Simulation summary

## BaO8RuS2 (P-3)
HSE06 results
volume: 13.5 Å^3/atom

## FIrO15Pt7 (Pm)
B3LYP results
formation energy: -0.61 eV atom⁻¹

## Ca6Mg20In3H (R-3m), no spin
r2SCAN results
volume: 24.8 Å^3/atom

## Ag2As3Li4Na3 (Cc)
r2SCAN+rVV10 results
volume: 16.9 Å^3/atom

## LaN9Ti6 (P-31m)
r2SCAN results
compression modulus: 175 GPa

## Lu2O2Se (P-3m1), N on O's site
the study of a defect in DD-RSH-CAM (with r2SCAN+rVV10's lattice and size correction) results
acceptor charge transition level (CTL) of the defect above EV in DD-RSH-CAM: 0.55 eV
DD-RSH-CAM energy separation between the deepest defect level and the nearer of the VBM and CBM: 0.55 eV

## CrLi16Ni4O32P7 (P1)
r2SCAN+U results
calculated smallest direct gap: 1.04 eV

## SrLa2BeN3 (P4/mmm)
PBEsol results
magnetization M: 0.00 μ_B/atom